Calculated properties

Task: estimate the r²SCAN+rVV10 result for cubic K2O(111) with a B32 LiGa(111) overlayer.
Answer: d_min (film–substrate) 1.86 Å and interface dipole Δ 2.75 eV

Q: What does r²SCAN+rVV10 give for cubic CdS(111)A with a hexagonal C(0001) overlayer, coincidence cell 2?
A: The d_min (film–substrate) is 3.38 Å and the interface dipole Δ is -0.453 eV.

Q: What does r²SCAN+rVV10 give for P63/mmc Be(0001) on Pn-3m SiC2N4(111)?
A: The d_min (film–substrate) is 1.76 Å and the interface dipole Δ is 1.13 eV.

Task: estimate the r²SCAN+rVV10 result for R-3m SrSn2As2(0001) on Pmn21 Cu3PSe4(010).
Answer: d_min (film–substrate) 2.69 Å and interface dipole Δ -0.507 eV